First-principles data

Fe on In's site in bixbyite In2O3 (space group Ia-3) (on the In site with 6 O neighbours at a mean 2.19 Å, net spin 4 μB at charge +1 and 5 μB at charge 0) was studied in r²SCAN (remark: the host also self-traps holes; from an extrapolated curve; such barriers missed their lab check, and real ones can be far lower), where its classical capture barrier from the configuration-coordinate curves (hole capture at charge 0) equals 0.00 eV and its Marcus capture barrier (hole capture at charge 0) equals 0.01 eV.